half-Heusler TaFeSb (F4̄3m) ((111) biaxial strain, ε = +2.4%) was studied in r2SCAN, where its strain energy per atom equals 18.46 meV atom⁻¹ and its avg. in-plane stress (+ = tension) equals 6.996 GPa.
As1 La2 Sb1 (R3̄m) was studied in PBEsol, where its density of electronic states g(E) within roughly 0.2 eV on either side of the Fermi level equals 0.158 states/eV per atom, its mean Fermi velocity ⟨v_F⟩ equals 4.646 10⁵ m/s, its VRH shear modulus G equals 35.58 GPa, its polycrystalline Young's modulus (Hill) equals 89.99 GPa, its elastic stiffness constant C11 equals 107.3 GPa and its elastic stiffness constant C12 equals 33.79 GPa.
Cd1 Na1 Rb1 S2 (I4̄m2) was studied in WC, where its computed electronic band gap equals 1.45 eV.
Within rVV10, S8 Sn1 Ti3 (C2/m) is found to have a formation energy per atom of -1.16 eV/atom.
Na2InNbO4 (I-42m) was studied in r2SCAN+D3(BJ), where its formation energy per atom equals -2.10 eV/atom.
Within HSE06, Bi1 Hg1 Na2 (Cmcm) is found to have a computed electronic band gap of 0.00 eV.
Within PBEsol, Ti3ZnC2 (P63/mmc) is found to have a density of electronic states g(E) within roughly 0.4 eV on either side of the Fermi level of 0.526 states/eV per atom, a VRH shear modulus G of 100.2 GPa, a polycrystalline Young's modulus (Hill) of 247.9 GPa, an elastic stiffness constant C11 of 348.9 GPa, an elastic stiffness constant C12 of 91.93 GPa and an elastic stiffness constant C13 of 70.37 GPa.
Within r2SCAN+D3(BJ), Br1 H1 Lu1 (R3̄m) is found to have a density of electronic states g(E) within roughly 0.2 eV on either side of the Fermi level of 0.120 states/eV per atom.
Within HSE06, ilmenite-type ZnSnO3 (R-3) is found to have an a of 5.293 Å, a c-axis length of 14.12 Å, a mass density of 6.750 g cm⁻³, an avg. NN distance r_NN of 2.033 Å, a minimum first-shell distance around O of 2.033 Å and a distance from O to its farthest first-shell neighbor of 2.309 Å. When ZnSnO3 (R-3) is measured, a = 5.284, c = 14.091 Å (ilmenite, powder X-ray diffraction).
Within PBEsol+DMFT, TiSe (P-6m2) (on the lattice of TiS) is found to have a largest screened d-shell local moment in the paramagnetic phase of 0.034 Bohr magnetons, a max. instantaneous d moment of 1.609 Bohr magnetons and a quasiparticle mass enhancement 1/Z of 1.210.
Within LAK, As1 F2 O6 P1 Se1 (P3) (remark: doubtful: it includes the strain energy of another functional's geometry) is found to have a mixing energy relative to SeP₂O₆F₂ and SeAs₂O₆F₂ in the P3̄ structure of 1.116 meV atom⁻¹.
Within PBEsol, Mg1 Rh4 Y1 (F4̄3m) (remark: without LO-TO splitting) is found to have an ω_max(Γ) of 303 cm^-1.
Within r2SCAN, Ag1 Ba1 Ga3 (I4mm) ((001) biaxial strain, ε = +2.4%) (remark: doubtful) is found to have a density of electronic states g(E) within roughly 0.2 eV on either side of the Fermi level of 0.424 states/eV per atom and a strain energy per atom of 6.395 meV atom⁻¹.
Within r2SCAN, Ag1 F2 H1 (P6₃/mmc) (remark: without LO-TO splitting) is found to have an ω_max(Γ) of 2018 cm^-1.
Na2Mg2AsSb (P4mm) was studied in optPBE-vdW (remark: without LO-TO splitting), where its ω_max(Γ) equals 288 cm^-1.
Within HSE06+D3, magnesium metagermanate (P2₁/m) ((001) in-plane biaxial strain of +3.6%, no out-of-plane cell relaxation) is found to have an avg. NN distance r_NN of 1.808 Å, a minimum first-shell distance around O of 1.732 Å and a distance from O to its farthest first-shell neighbor of 1.796 Å.